With r2SCAN+rVV10 and r2SCAN, we obtain for diindium pentatelluride [I4/m] a strongest infrared line wavenumber of 98 cm^-1, an intensity of the strongest IR band of 958 km/mol, an IR intensity summed over all modes of 1615 km/mol and a highest polar longitudinal optical phonon frequency of 175 cm^-1.
With r2SCAN meta-GGA, we obtain for HfO2 [Pca21] a valence band edge slope dE_v/dT at 300 K with fixed lattice parameters of 0.39 meV/K, a VBM ZPR (fixed lattice) of 256 meV and a phonon-induced shift of the valence band top at T = 300 K in a fixed cell of 318 meV.
Calculations on SrNi(SeO4)2 [R-3] with r2SCAN+U yield a max. phonon frequency of 914 cm^-1, a highest long-wavelength LO phonon frequency ωLO of 907 cm^-1, a mean phonon frequency of 384 cm^-1, a Debye temperature ΘD based on the mean phonon frequency ⟨ω⟩ of 736 K, a maximum phonon gap of 338 cm^-1 and a vibrational energy at 0 K of 71.4 meV per atom.
Calculations on olivine-type Ca2SnS4 (at T = 600 K) with r2SCAN+rVV10 yield a κL along a in a single 100 nm grain of 1.0 W m⁻¹ K⁻¹, a lattice thermal conductivity κL of an individual 100 nm crystallite along the b axis of 1.5 W m⁻¹ K⁻¹ and a lattice thermal conductivity κL of an individual 100 nm crystallite along the c axis of 1.6 W m⁻¹ K⁻¹.
Calculations on CaAg2F8 [P4/mcc] with r2SCAN meta-GGA yield a cell volume per atom of 15.0 A^3/atom.
With r2SCAN and r2SCAN+rVV10, we obtain for SrAg2Te2 [P-3m1] an electronic dielectric constant of 7.79, an ionic contribution to the dielectric constant of 4.73, a refractive index (RI) of 2.79, a birefringence magnitude of 0.008, an optical reflectivity at photon energies below Eg of 0.223 and an electronic polarizability of 23.9 Å³ per formula unit.
With r2SCAN meta-GGA, we obtain for HfZr2Ni4Bi2Sb2 [I-42m] a per-axis rms displacement of Hf atoms from equilibrium at 298 K of 0.065 Å, a per-axis rms displacement of Zr atoms from equilibrium at 298 K of 0.066 Å, a per-axis rms displacement of Ni atoms from equilibrium at 298 K of 0.073 Å, a per-axis rms displacement of Bi atoms from equilibrium at 298 K of 0.070 Å and a per-axis rms displacement of Sb atoms from equilibrium at 298 K of 0.072 Å.
Calculations on Li3RhH4 [Cmcm] with r2SCAN meta-GGA yield a per-axis rms displacement of Li atoms from equilibrium at 0 K of 0.095 Å, a per-axis rms displacement of Rh atoms from equilibrium at 0 K of 0.040 Å and a per-axis rms displacement of H atoms from equilibrium at 0 K of 0.145 Å.
With r2SCAN meta-GGA, we obtain for Ca2LaSbO6 [P21/c] a % change in a per 1% change in cell volume of 0.33, a percent change in lattice parameter b per 1% change in volume of 0.27 and a % change in c per 1% change in cell volume of 0.38.
Calculations on Ga4TiO8 [C2/m] with r2SCAN meta-GGA yield a max. phonon frequency of 813 cm^-1, a mean phonon frequency of 393 cm^-1, a Debye temperature ΘD based on the mean phonon frequency ⟨ω⟩ of 754 K, a maximum phonon gap of 0 cm^-1, a vibrational energy at 0 K of 73.1 meV per atom and a cv at 298 K of 0.522 J/(g K).
Calculations on n-type carriers in pyrite-type platinum diphosphide [Pa-3] with r2SCAN+SOC (remark: The undoped crystal's own electrons and holes change the coefficient by 10 μV/K or more up to 10¹⁸ per cm³ at 900 K, and the second set's often at heavier doping and lower temperature too. Those values hang on the gap, and on giving electrons and holes the same relaxation time. r2SCAN usually makes a gap too narrow. HSE06 gives these bands a gap of 1.69 eV) yield a thermopower at 900 K for a doping level of 1e+18 cm⁻³ of -751 μV K⁻¹, a thermopower at 900 K for a doping level of 1e+19 cm⁻³ of -592 μV K⁻¹, a thermopower at 900 K for a doping level of 1e+20 cm⁻³ of -398 μV K⁻¹ and a thermopower at 900 K for a doping level of 1e+21 cm⁻³ of -223 μV K⁻¹.
Calculations on Ba4ZrSe6 [R-3c] with r2SCAN+rVV10 yield a mean Ba on-site force constant of 67 N/m, a mean Zr on-site force constant of 137 N/m and a mean Se on-site force constant of 79 N/m.
Calculations on RhIn3 [P4_2/mnm] with r2SCAN meta-GGA yield a mean CLTE (1000 K) of 10.4 ppm/°C and a mean CLTE (1300 K) of 10.5 ppm/°C.
With r2SCAN+rVV10 and r2SCAN, we obtain for CuAlP2Se6 [R3] a dimensionless Fröhlich coupling strength for electrons of 0.320, a conduction-band polaron binding energy of 9.3 meV, a polaron-renormalized electron effective mass of 0.22 m_e and an effective LO phonon energy ħω_LO of 29 meV.
Calculations on Cu2ZnO4 [I41/amd] (at 600 K) with r2SCAN meta-GGA yield a median speed of the phonons responsible for heat conduction along the easiest heat-flow direction of 3.0 km/s and a median phonon lifetime (heat-carrying modes, κ_max direction) of 5.8 ps.
With r2SCAN meta-GGA, we obtain for Cu3VTe2Se2 [Cmm2] a square root of the a-axis mean-square displacement of Cu at 298 K of 0.116 Å, an RMS atomic displacement (Cu, b axis, 298 K) of 0.119 Å, a root-mean-square displacement of copper along the c axis at 298 K of 0.118 Å, a square root of the a-axis mean-square displacement of V at 298 K of 0.085 Å, an RMS atomic displacement (V, b axis, 298 K) of 0.088 Å and a root-mean-square displacement of vanadium along the c axis at 298 K of 0.088 Å.
Calculations on electrons in elpasolite Cs2NaScF6 [Fm-3m] with HSE06+SOC (remark: The electrons are so heavy that they may hop rather than move in bands, which the calculation assumes) yield a thermopower at 900 K for a doping level of 1e+18 cm⁻³ of -905 μV K⁻¹, a thermopower at 900 K for a doping level of 1e+19 cm⁻³ of -707 μV K⁻¹, a thermopower at 900 K for a doping level of 1e+20 cm⁻³ of -508 μV K⁻¹ and a thermopower at 900 K for a doping level of 1e+21 cm⁻³ of -309 μV K⁻¹.
Calculations on CrSn(PO4)2 [P21/m] (at 600 K) with r2SCAN+U yield a κL along a in a single 100 nm grain of 1.8 W m⁻¹ K⁻¹, a lattice thermal conductivity κL of an individual 100 nm crystallite along the b axis of 2.0 W m⁻¹ K⁻¹ and a lattice thermal conductivity κL of an individual 100 nm crystallite along the c axis of 1.8 W m⁻¹ K⁻¹.
Calculations on dysprosium orthogallate [Pnma] with r2SCAN meta-GGA yield a mean Dy on-site force constant of 242 N/m, a mean Ga on-site force constant of 279 N/m and a mean O on-site force constant of 200 N/m.
Calculations on hole carriers in TbCu4In [F-43m] with r2SCAN+SOC (remark: The undoped crystal's own electrons and holes change the coefficient by 10 μV/K or more up to 10²⁰ per cm³ at 300 K, up to 10²¹ at 600 K and up to 10²¹ at 900 K, and the second set's often at heavier doping and lower temperature too. Those values hang on the overlap, and on giving electrons and holes the same relaxation time. r2SCAN can close a real gap. In the DFT code and without spin-orbit coupling, HSE06 gives these bands no gap) yield a thermopower at 300 K for a doping level of 1e+18 cm⁻³ of 12 μV K⁻¹, a thermopower at 300 K for a doping level of 1e+19 cm⁻³ of 15 μV K⁻¹, a thermopower at 300 K for a doping level of 1e+20 cm⁻³ of 38 μV K⁻¹ and a thermopower at 300 K for a doping level of 1e+21 cm⁻³ of 58 μV K⁻¹.
Calculations on LaAg3P2S8 [C2/c] with r2SCAN meta-GGA yield an average vibrational frequency of the silver atoms of 69 cm^-1, an average vibrational frequency of the lanthanum atoms of 105 cm^-1, an average vibrational frequency of the phosphorus atoms of 400 cm^-1 and an average vibrational frequency of the sulfur atoms of 240 cm^-1.
With r2SCAN meta-GGA, we obtain for shandite-type Ni3In2S2 an electron-phonon resistivity at 300 K of 25.0 micro-ohm cm.
With r2SCAN+U, we obtain for nickel(II) stannate [R3c] a per-axis rms displacement of Ni atoms from equilibrium at 298 K of 0.063 Å, a per-axis rms displacement of Sn atoms from equilibrium at 298 K of 0.054 Å and a per-axis rms displacement of O atoms from equilibrium at 298 K of 0.069 Å.
Calculations on lead monoxide [Aem2] with r2SCAN meta-GGA (remark: signs depend on the cell's orientation) yield a SHG coefficient d32 of -11.0 pm/V, a SHG coefficient d31 of -5.63 pm/V and a SHG coefficient d33 of 4.26 pm/V.